Computed values

At the r2SCAN meta-GGA level, GeLa2PPd2 (#187) shows a mean atoms-in-molecules (AIM) charge on La of 1.65 e, a mean atoms-in-molecules (AIM) charge on Pd of -0.75 e, a mean atoms-in-molecules (AIM) charge on Ge of -0.71 e and a mean atoms-in-molecules (AIM) charge on P of -1.07 e.
At the r2SCAN meta-GGA level, Cu5RuZn6 (#71) shows a mean atoms-in-molecules (AIM) charge on Ru of -0.57 e, a mean atoms-in-molecules (AIM) charge on Cu of -0.13 e and a mean atoms-in-molecules (AIM) charge on Zn of 0.20 e.
According to r2SCAN+rVV10, γ-sulfur (#13) has a mean atoms-in-molecules (AIM) charge on S of 0.00 e.
According to r2SCAN+U, MnSn2TeO8 (Cmmm) has a mean atoms-in-molecules (AIM) charge on Mn of 1.63 e, a mean atoms-in-molecules (AIM) charge on Sn of 2.59 e, a mean atoms-in-molecules (AIM) charge on Te of 3.44 e and a mean atoms-in-molecules (AIM) charge on O of -1.28 e.
According to r2SCAN meta-GGA, SSe2Y4Zn (#10) has a mean atoms-in-molecules (AIM) charge on Y of 1.69 e, a mean atoms-in-molecules (AIM) charge on Zn of -2.02 e, a mean atoms-in-molecules (AIM) charge on Se of -1.55 e and a mean atoms-in-molecules (AIM) charge on S of -1.66 e.
According to r2SCAN+U, CuLa2MnO8Sr2 (#12) has a mean atoms-in-molecules (AIM) charge on Sr of 1.60 e, a mean atoms-in-molecules (AIM) charge on La of 2.10 e, a mean atoms-in-molecules (AIM) charge on Cu of 1.18 e, a mean atoms-in-molecules (AIM) charge on Mn of 1.98 e and a mean atoms-in-molecules (AIM) charge on O of -1.32 e.
At the r2SCAN meta-GGA level, Co2PtSb6 (P-31m) shows a mean atoms-in-molecules (AIM) charge on Co of -0.34 e, a mean atoms-in-molecules (AIM) charge on Pt of -0.88 e and a mean atoms-in-molecules (AIM) charge on Sb of 0.26 e.
At the r2SCAN meta-GGA level, Cr4Cu3Te8 (#44) shows a mean atoms-in-molecules (AIM) charge on Cu of 0.20 e, a mean atoms-in-molecules (AIM) charge on Cr of 1.00 e and a mean atoms-in-molecules (AIM) charge on Te of -0.58 e.
According to r2SCAN+rVV10, C12H19BiN2O4S (#7) has a mean atoms-in-molecules (AIM) charge on N of -1.10 e, a mean atoms-in-molecules (AIM) charge on H of 0.05 e, a mean atoms-in-molecules (AIM) charge on Bi of 1.65 e, a mean atoms-in-molecules (AIM) charge on C of 0.10 e, a mean atoms-in-molecules (AIM) charge on O of -1.41 e and a mean atoms-in-molecules (AIM) charge on S of 4.02 e.
At the r2SCAN+rVV10 level, InSb3 (P4/nmm) shows a mean atoms-in-molecules (AIM) charge on In of 0.48 e and a mean atoms-in-molecules (AIM) charge on Sb of -0.16 e.
According to r2SCAN+rVV10, K2Te3Zr (#14) has a mean atoms-in-molecules (AIM) charge on K of 0.80 e, a mean atoms-in-molecules (AIM) charge on Zr of 1.78 e and a mean atoms-in-molecules (AIM) charge on Te of -1.13 e.
According to r2SCAN meta-GGA, Ge4La2NiRh (#38) has a mean atoms-in-molecules (AIM) charge on La of 1.54 e, a mean atoms-in-molecules (AIM) charge on Ni of -0.46 e, a mean atoms-in-molecules (AIM) charge on Rh of -0.92 e and a mean atoms-in-molecules (AIM) charge on Ge of -0.42 e.
At the r2SCAN+rVV10 level, C14H16O3S (#2) shows a mean atoms-in-molecules (AIM) charge on C of 0.17 e, a mean atoms-in-molecules (AIM) charge on H of 0.08 e, a mean atoms-in-molecules (AIM) charge on O of -1.21 e and a mean atoms-in-molecules (AIM) charge on S of 0.08 e.
At the r2SCAN meta-GGA level, GaNPtSr2 (#11) shows a mean atoms-in-molecules (AIM) charge on Sr of 1.42 e, a mean atoms-in-molecules (AIM) charge on Pt of -1.62 e, a mean atoms-in-molecules (AIM) charge on Ga of 0.56 e and a mean atoms-in-molecules (AIM) charge on N of -1.78 e.
At the r2SCAN meta-GGA level, Nb8RhTi2 (#12) shows a mean atoms-in-molecules (AIM) charge on Ti of 0.90 e, a mean atoms-in-molecules (AIM) charge on Nb of -0.02 e and a mean atoms-in-molecules (AIM) charge on Rh of -1.66 e.
According to r2SCAN+rVV10, Br4InLi (#112) has a mean atoms-in-molecules (AIM) charge on Li of 0.89 e, a mean atoms-in-molecules (AIM) charge on In of 1.46 e and a mean atoms-in-molecules (AIM) charge on Br of -0.59 e.